gaseous As(iPr)Cl2, name: dichloro(isopropyl)arsine
functional: binary-encounter-Bethe (BEB) theory on G0W0 levels//ωB97X-D3(BJ)
remark: not checked against measurements
total ionisation cross section σ_ion for 10 eV electrons: 0.0510 Å²
total ionisation cross section σ_ion for 12 eV electrons: 0.556 Å²
total ionisation cross section σ_ion for 15 eV electrons: 2.87 Å²
total ionisation cross section σ_ion for 20 eV electrons: 7.56 Å²
total ionisation cross section σ_ion for 30 eV electrons: 14.0 Å²
total ionisation cross section σ_ion for 50 eV electrons: 18.9 Å²

gaseous YBr3, name: yttrium tribromide
functional: binary-encounter-Bethe (BEB) theory on G0W0 levels//ωB97X-D3(BJ)
remark: not checked against measurements
total ionisation cross section σ_ion for 100 eV electrons: 16.0 Å²
total ionisation cross section σ_ion for 200 eV electrons: 11.9 Å²
total ionisation cross section σ_ion for 500 eV electrons: 6.67 Å²
total ionisation cross section σ_ion for 1000 eV electrons: 3.96 Å²

reactant complex of the gas-phase abstraction Al(CH3CH(CH3)O)(CH3)2 + O → Al(CH3CH(CH3)O)(CH2)(CH3) + OH, triplet
functional: r2SCAN-D4//ωB97X-D3(BJ)
remark: not checked against measurements
enthalpy at 298 K with respect to the infinitely separated reactants: -186.3 kJ mol⁻¹

a-Ga-Zn-O (cation ratio Ga:Zn = 5:1), Ga atom (with a share of the trapped electrons; neighbours O at 1.86, 1.86 and 1.91 Å; nearest metal Ga at 2.40 Å; 1.43 Å from the defect) at an O vacancy (charge 0; the missing O was bonded to 3 Ga; nearest metals Ga at 1.4 Å, Ga at 1.6 Å, Ga at 2.6 Å, Ga at 3.3 Å and Ga at 3.3 Å)
functional: HSE06 on r2SCAN geometries
remark: such values missed their lab check; a learned potential made the glass; includes a lasting rearrangement of the glass
C_Q (e²qQ/h) of ⁷¹Ga: -26.3 MHz
electric-field-gradient (EFG) asymmetry η: 0.73

boron nitride (BN) in #216, C substitutional on B, charge -1, Cs symmetry
functional: RPBE at r2SCAN's lattice
average C–N bond length over 3 bonds to the defect C: 1.485 angstrom

β-phase Si₃N₄(0001) at coverages of 6.0 NH₂ nm⁻² and 6.0 NH nm⁻², reaction N-SiH2Me* + NH3 → N-SiHMe(NH2)* + H2 (co-reactant's ligand exchange; following N-H* + SiH3Me → N-SiH2Me* + H2; the grafted Si is bonded to one NH of the surface), 1.50 nm² cell
functional: HSE06-D3(BJ)//r2SCAN+rVV10 with a ωB97M-V cluster correction
remark: not checked against measurements
E(pre-reaction complex) − E(surface) − E(gas-phase reactant): -0.29 eV
E(separated products) − E(separated reactants): -0.43 eV
E(adsorbed products before desorption) − E(separated reactants): -0.50 eV
volatile by-product desorption energy: 0.06 eV

gas-phase ligand-exchange TS for WO₂Cl₂ + GeH₄ → WH(O)₂Cl + GeH₃Cl, singlet path
functional: ωB97X-D3(BJ)
distance between the Ge and Cl atoms of the bond being made: 2.50 angstrom
MBO of the forming Ge–Cl bond: 0.49

exchange reaction SiCl(CH₃)₃(g) + GeH₄(g) → SiHCl(CH₃)₂(g) + GeH₃CH₃(g)
functional: CCSD(T)//ωB97X-D3(BJ)
remark: not checked against measurements; its basis overbinds saddles with such heavy atoms, so the barrier is probably too low
298 K activation enthalpy for the singlet channel measured from the separated-reactant asymptote: 319.9 kJ mol⁻¹

amorphous In-Ga-Zn oxide (In:Ga:Zn = 1:1:4), Zn atom (bonded to 4 O; to 5 O without the defect; 2.64 Å from the defect) at an O vacancy holding one H (charge +1; as H on metal; the missing O was bonded to 1 In, 1 Ga and 2 Zn; nearest metals Ga at 1.8 Å, Zn at 2.0 Å, In at 2.5 Å, Zn at 2.6 Å and Ga at 3.2 Å)
functional: r²SCAN
remark: such values missed their lab check; a learned potential made the glass
zinc-67 quadrupolar coupling C_Q: 35.9 MHz
electric-field-gradient (EFG) asymmetry η: 0.28

bare wurtzite ZnO(10-10), surface Zn atom (bonded to 3 O, and to Cl of the adsorbate; 0.2 Å below the adsorbate-free surface's top heavy atom; one of 2 alike) beside reacted BCl3 (split into BCl2 (on O and Zn) and Cl (on Zn)), coverage 0.75 per nm²
functional: r2SCAN ΔSCF on r2SCAN+rVV10 geometries
remark: its lab check passed, but had no case like this; its calibration, in a metal, may not carry over; other products may be lower
Zn 2p3/2 core ionization energy (relative to the vacuum level of the surface with no adsorbate, calibrated using one experimental peak): 1026.78 eV

amorphous In-Ga oxide (In:Ga = 1:2), Ga atom (bonded to 4 O at 1.84 to 1.88 Å), defect-free, quenched sample 6
functional: r²SCAN
remark: such values missed their lab check; a learned potential made the glass
C_Q (e²qQ/h) of ⁷¹Ga: -18.1 MHz
electric-field-gradient (EFG) asymmetry η: 0.34

monoclinic HfO₂, space group P21/c, with Ti substituted on 6.25% of the cation sublattice, clamped to the polar phase's (001) plane at +1% biaxial strain, in its own lowest orientation, one quasi-random Hf30Ti2O64 cell
functional: HSE06 on r2SCAN+rVV10 geometries
remark: not checked against measurements
film energy relative to the polar orthorhombic phase (Pca2_1) film: -60.0 meV per formula unit

Na₂Si₂O₅ in the amorphous state, reaction Na-O + HF → Na-F + H-O of one molecule with one Na-O bond, at one 2.24 Å bond picked as typical, with the attacked Na bonded to 5 O, and the leaving O to 1 Si and 4 Na at angles of 96°, 99°, 101° and 170° to the bond
functional: r2SCAN on r2SCAN+rVV10 geometries
remark: the same calculation in r2SCAN+rVV10 missed its lab check on reaction energies; a learned potential made the glass; other bonds change too; the search is unsure in glasses with a metal; the molecule falls apart with no barrier; the attacked bond doesn't fully break
energy of reaction from the separated gas molecule and glass, negative when energetically favored: -0.72 eV

monoclinic hafnium(IV) oxide, Nb–In defect pair (Nb_{Hf}–In_{Hf}), net spin 1 μB at charge -1 and 2 μB at charge -2, in a metastable form at charge -1
functional: HSE06
remark: the pair isn't bound at some charges; the host also self-traps holes; such values missed their lab check
luminescence band width at 0 K for capture of a hole by the defect with charge -2: 0.55 eV

intermediate in the aqueous cleavage of the Si-O bond of Si(OH)2-O in the ring Si(OH)2O(SiH2O)4 (a cluster model of SiO2) by H2PO4⁻, 3 further explicit waters, etchant at 1 mol/L, associative path; at this point: adduct
functional: ωB97M-V/SMD//B3LYP-D4
Wiberg bond order between the central Si and the leaving O: 0.54
IAO-derived charge of the silicon center: 1.86 e
partial charge on the leaving oxygen from intrinsic atomic orbital analysis: -1.01 e

periclase (magnesium monoxide), Pt substitutional on Mg, net spin 2 μB at charge 0 and 1 μB at charge -1
functional: HISS
remark: this method missed its lab check
(0/−) CTL above the VBM: 5.55 eV
(0/−) CTL below the CBM: 2.26 eV

InGaZnO₄ in the amorphous state, O atom (bonded to 2 In and 2 Zn; 2.68 Å from the defect) at an O vacancy with one H 4.2 Å away (charge -1; as H on metal; the missing O was bonded to 2 In, 1 Ga and 1 Zn; the metals nearest to the vacant site are In at 1.6 Å, In at 2.0 Å, Zn at 2.2 Å, Ga at 3.3 Å and Ga at 3.4 Å)
functional: LAK on r2SCAN geometries
remark: such values missed their lab check; a learned potential made the glass; metals trap two of the electrons, and in HSE06 such forms are almost never as stable as charge +1; the sign means little, as η is near 1
C_Q (e²qQ/h) of ¹⁷O: -2.40 MHz

clean W(110) surface, one impact of a neutral 25 eV Kr atom, incident along the normal, aimed at a point 0.1 Å from the highest W atom, on a line that passes 0.10 Å from W at the top and 1.48 Å from W 2.1 Å below the top, slab at 0 K
functional: r2SCAN molecular dynamics
remark: not checked against measurements; one trajectory, not a mean
number of unhealed bond breaks in the slab: 0.00

rhodium aluminide (RhAl) in #221, Ga substitutional on Al
functional: r²SCAN
remark: not checked against measurements
dissolution energy of Ga with elemental bulk Ga and Al as reference states: 0.87 eV

amorphous In-Ga-Zn oxide (In:Ga:Zn = 1:4:1), In atom (neighbours O at 2.12, 2.12, 2.50, 2.58 and 2.65 Å; H at 2.02 Å; nearest metal Ga at 3.03 Å; 1.86 Å from the defect) with the most spin in its sphere at an O vacancy holding one H (charge 0; as H on metal; the missing O was bonded to 1 In, 1 Ga and 1 Zn; nearest metals In at 1.9 Å, Ga at 1.9 Å, Zn at 2.3 Å, Ga at 3.5 Å and Ga at 3.7 Å)
functional: HSE06 on r2SCAN geometries
remark: a learned potential made the glass; it may ionize in a larger cell; this form is never the stable one in HSE06
s contribution to the local spin moment in the PAW sphere: 0.217 electrons
p-electron spin moment of the atom within its PAW sphere: 0.035 electrons
on-site d spin population (PAW sphere): -0.001 electrons

the aqueous cleavage of the Hf-O bond of Hf(OH)3-OHf(OH)3 (a cluster model of HfO2) by F⁻, 4 further explicit waters, etchant at 1 mol/L, a path on which the metal first binds the new group
functional: ωB97M-V/C-PCM//B3LYP-D4
remark: this method missed its lab check; the change with temperature is unreliable; the metal has fewer neighbors than in many solids, so may react far more easily than its film; the metal may hold too few waters; ωB97M-V's barriers on metals are below measured ones; forms with a further bridge, which can be much lower, were left out
log10 of the Eyring rate constant per bond (s⁻¹) at 80 °C and 1 M etchant: 4.2

reaction AlH3(N(CH3)3)* → AlH2(N(CH3)3)* + H* on Al/Ni-terminated NiAl(110) precovered with 1.2 iPr-dad per nm², 1.64 nm² cell, iPr-dad: 1,4-diisopropyl-1,4-diazabutadiene
functional: optB88-vdW//rev-vdW-DF2
remark: the same calculation in rev-vdW-DF2 missed its lab check on clean surfaces' barriers
ETS − EIS, with the adsorbed reactant as initial state: 0.09 eV
Ea,app (from the gas-phase reactant): -1.63 eV

4H-SiC in P63mc, La on Si's site, 4H polytype, quasi-cubic (k) Si site, neutral, 1 unpaired electron
functional: PBEsol (partly with r2SCAN force constants) + T-matrix
remark: not checked against measurements; leaves out scattering by the defect's spin or reorientation; from a small supercell, whose images affect the defect strongly; the force constants are rough; sensitive to a small gap between the defect's levels
lowest resonance frequency in phonon scattering from the phase shifts, including broad resonances: 2.2 THz

amorphous phase of In-Ga-Zn-O with 1:2:1 cation stoichiometry, O atom (bonded to 2 Ga and 2 Zn; 3.00 Å from the defect) at interstitial H (charge -1; as H on metal; nearest metals Zn at 1.6 Å, Zn at 1.8 Å, Zn at 2.9 Å, In at 3.3 Å and Ga at 3.5 Å)
functional: r²SCAN
remark: such values missed their lab check; a learned potential made the glass; usually not the lowest form at this charge; includes a lasting rearrangement of the glass
C_Q (e²qQ/h) of ¹⁷O: 2.76 MHz
electric-field-gradient (EFG) asymmetry η: 0.65